CaLaMgZn (#216) was studied in r2SCAN, where its states at the Fermi level equals 0.88 per eV per atom.
Within r2SCAN, SmCuSn (#186) is found to have a states at the Fermi level of 0.13 per eV per atom.